{"compound": "(100) YAgSe₂ surface", "space_group": "P4̄2₁m", "system": "9.9 Å thin film", "method": "DFT-PBEsol", "ionization potential (IP) [eV]": 5.80}
{"compound": "ordered SnS₀.₅Se₁.₅", "space_group": "Pmn2₁", "system": "ultrathin sheet, layer count 2", "method": "r²SCAN+D3(BJ)", "remark": "doubtful", "ionization potential (IP) [eV]": 6.25}
{"compound": "(100) ordered GaP₀.₂Sb₀.₈ surface", "space_group": "Imm2", "system": "8.5 Å thin film", "method": "DFT-HSE06", "ionization potential (IP) [eV]": 5.07}
{"compound": "Bi₅SbS₃Te₆", "system": "Se replacing Te (Se_Te) (site 2 of 6) in a sheet, 1 of 12 replaced", "method": "PBEsol+D3(BJ)", "remark": "doubtful", "ionization potential (IP) [eV]": 5.05}